[EAM (force field)] Ta2W5 (space group R-3m): shear modulus (VRH average) = 126.5 GPa, Hill-averaged Young's modulus = 328.1 GPa, C11 = 446.9 GPa, C12 = 188.4 GPa, C13 = 177.7 GPa, C33 = 443.8 GPa
[PBEsol] Fe2NiPd (space group P4/nmm): shear modulus (VRH average) = 70.67 GPa, Hill-averaged Young's modulus = 190.0 GPa, C11 = 364.9 GPa, C12 = 78.79 GPa, C13 = 165.8 GPa, C33 = 281.9 GPa